DFT results

At the r²SCAN level, an O atom (bonded to 2 In and 1 Ga; 3.06 Å from the defect) at interstitial H (charge +1; as a hydroxyl; nearest metals In at 2.4 Å, In at 2.6 Å, Ga at 2.9 Å, In at 3.0 Å and Ga at 3.1 Å) in non-crystalline InGaZnO₄ (remark: such values missed their lab check; a learned potential made the glass) shows a quadrupole coupling C_Q of ¹⁷O of -3.94 MHz and a field-gradient asymmetry η of 0.85.